| formula | space group | method | volume [Å³ per atom] |
|---|---|---|---|
| tetragonal PdCoFe2 | P4/mmm, tetragonal | MACE-MPA-0 (machine-learned potential) | 12.9 |